First-principles data

r2SCAN with a full core hole gives an O atom (neighbours Ga at 1.85 Å (which has 5 O), In at 2.14 Å (6 O), In at 2.24 Å (6 O)) in amorphous InGaZnO4 (defect-free, quenched sample 2, 1 eV broadening, energy scale calibrated to ZnO's measured peak) (remark: not checked against measurements; a learned potential made the glass) an O K-edge absorption cross section at the 1st of 3 peaks of 0.93 Mb, an O K-edge absorption cross section at the 2nd of 3 peaks of 0.69 Mb and an O K-edge XANES intensity at the top of peak 3 of 3 (as a cross section) of 0.34 Mb.